First-principles data

Task: estimate the DFT-r2SCAN result for a (10-10) film of Au5Al (about 13 Å thick ({11-20} on the underlying hexagonal axes), with Ag for the outermost Au).
Answer: N(E) within ~0.2 eV of EF 0.335 states/eV per atom

Task: estimate the PBEsol+D3(BJ) result for Bi4SO3Te2 [C222, no. 21] (remark: doubtful: it includes the strain energy of another functional's geometry).
Answer: excess enthalpy over a mechanical mixture of I4/mmm Bi2O2Te and I4/mmm Bi2S2Te 93.86 meV/atom

Task: estimate the DFT-HSE06 result for the (010) surface of PbCd3Se2Te2 [Amm2, no. 38] (film thickness 10.1 Å).
Answer: surface energy 0.1 J/m²

Task: estimate the DFT (LDA) result for S_Se (site 2 of 4) in ordered In0.5Ga0.5Se [P-6m2, no. 187] (1 out of 24) (remark: doubtful: it includes the strain energy of another functional's geometry).
Answer: energy of substitution -0.2 eV

Task: estimate the DFT-PBEsol result for the (100) surface of AgCuTeO [P4/nmm, no. 129] (film thickness 7.5 Å) (remark: doubtful: this method may have relaxed the cell to another structure than the given one).
Answer: N(E) within ~0.2 eV of EF 0.567 states/eV per atom

Task: estimate the DFT-HSE06 result for the (110) surface of MgMnAu2 [Fm-3m] (9.0 Å film).
Answer: magnetic moment per atom 1.2 μ_B/atom

Task: estimate the DFT-HSE06 result for Sr2CuSi2O7 [P-421m, no. 113].
Answer: bulk elastic modulus 94 GPa

Q: What does DFT-PBEsol give for neutral V_Ir in Ru2IrNiAl4 [R-3m, no. 166] (32-atom supercell)?
A: The N(E) within ~0.4 eV of EF is 0.244 states/eV per atom.

Q: What does r²SCAN+D3(BJ)-ATM give for P substituting for O (4-fold site) in CaGeO3 perovskite [Pnma] (1 in 24)?
A: The energy of substitution is 8.0 eV.

Q: What does DFT-PBEsol give for Bi_Ge (site 6 of 6) in SnSi6CGe6 [Cm, no. 8] (1 out of 18)?
A: The energy of substitution is 1.1 eV.

Task: estimate the GAM result for Ba2LaRuO6 [P-1, no. 2] (remark: not the ground state).
Answer: calculated largest spacing between adjacent energy levels near the Fermi level 0.642 eV and calculated electronic gap between occupied and empty levels 0.642 eV

Task: estimate the DFT-HSE06 result for the (010) surface of ordered Mg0.4Zn0.6S0.2Se0.8 [Cm, no. 8] (film thickness 8.1 Å).
Answer: surface energy 0.4 J/m²

Q: What does DFT-HSE06 give for neutral V_Bi (site 2 of 2) in ordered Cs1.5Rb0.5AgBi [Pm, no. 6] (32-atom supercell)?
A: The calculated largest spacing between adjacent energy levels near the Fermi level is 0.604 eV, the calculated electronic gap between occupied and empty levels is 0.426 eV, the net magnetic moment of the simulation cell (spin only) is 1 μ_B and the highest spin magnetic moment among all atomic sites is 0.025 μ_B.

Task: estimate the PET-OMat-S (machine-learned potential) result for neutral V_Ni in SrNiSi [P4/nmm, no. 129] (24-atom cell, chemical potentials of the pure elements).
Answer: defect formation enthalpy ΔHf 1.3 eV

Q: What does LAK give for ordered Sr0.5Ca1.5Ge [Pmc21, no. 26] (remark: doubtful: it includes the strain energy of another functional's geometry)?
A: The heat of formation is -0.6 eV per atom.

Q: What does DFT-PBEsol give for Ag substituting for Mg (site 1 of 2) in MgHgS2 [P1] (1 in 8)?
A: The energy of substitution is 3.5 eV.

Task: estimate the DFT-PBEsol result for Ba_La (18-fold site) in La2Cu9Mn3As7 [P-6, no. 174] (1 out of 4) (remark: not the ground state).
Answer: a-axis lattice constant 9.739 Å, unit cell dimension c 4.018 Å, mean distance between the dopant and its 18 nearest neighbours 3.286 Å and ΔV_atom/V_atom 1.199 %

Q: What does rMS-RPBEl give for a (100) film of LaIrAl3 (about 9 Å thick)?
A: The vacuum work function is 3.7 eV.

Q: What does DFT-r2SCAN give for A15 trivanadium silicide?
A: The heat of formation is -0.5 eV per atom.
In the lab, it shows a formation enthalpy of -37 kcal/mol, or -0.401 eV/atom (A15, 298 K).

Task: estimate the DFT-PBEsol result for C_N (site 7 of 8) in ordered In0.125Ga0.875N [Pm, no. 6] (1 out of 16).
Answer: energy of substitution 3.5 eV

Task: estimate the DFT-r2SCAN result for Sr substituting for K in K2CoS2 [Ibam] (1 in 12) (remark: not the ground state).
Answer: net magnetic moment of the simulation cell (spin only) 17 μ_B and highest spin magnetic moment among all atomic sites 2.411 μ_B

Q: What does DFT-r2SCAN give for Ru2RhCo3 [P3m1, no. 156] (remark: without LO-TO splitting)?
A: The top zone-centre optical mode is 267 cm-1.

Q: What does DFT-HSE06 give for Ti_V in Nb2VAu2 [I4/mmm, no. 139] (1 out of 5)?
A: The energy of substitution is 0.2 eV.

Q: What does SevenNet-0 (machine-learned potential) give for a two-dimensional (2D) nanosheet of NbSn2S6 [R-3, no. 148] (1L nanosheet) (remark: doubtful: it includes the strain energy of another functional's geometry)?
A: The heat of formation is -0.6 eV per atom.

Task: estimate the DFT-HSE06 result for neutral O_i in InAl2BP4 [R3m, no. 160] (32-atom cell, chemical potentials of the pure elements) (remark: doubtful: it includes the strain energy of another functional's geometry).
Answer: defect formation enthalpy ΔHf -3.6 eV

Q: What does DFT-HSE06 give for the (110) surface of ScHfIrPd [F-43m, no. 216] (film thickness 9.2 Å) (remark: doubtful: it includes the strain energy of another functional's geometry)?
A: The surface energy is 1.5 J/m².

Task: estimate the DFT-r2SCAN result for TiAlPt10P2 [I4/mmm].
Answer: heat of formation -0.7 eV per atom

Q: What does r²SCAN+D3(BJ) give for neutral V_Se (site 3 of 3) in SrAg2SiSSe3 [P1, no. 1] (32-atom cell, chemical potentials of the pure elements)?
A: The defect formation enthalpy ΔHf is 2.2 eV.

Q: What does DFT-PBEsol give for ScHfZrZn3 [I4/mmm, no. 139]?
A: The volume is 18 Å³ per atom.

Task: estimate the DFT-r2SCAN result for a neutral Sc vacancy (5-fold site) in Sc5Se4 [I4/m] (27-atom cell).
Answer: N(E) within ~0.4 eV of EF 0.795 states/eV per atom

Task: estimate the DFT (LDA) result for the (010) surface of YWO4 [C2/c] (10.9 Å film) (remark: doubtful: it includes the strain energy of another functional's geometry).
Answer: surface energy 1.2 J/m²

Q: What does DFT-HSE06 give for the (110) surface of WMo9 [P4/mmm] (4.4 Å film)?
A: The vacuum work function is 4.5 eV.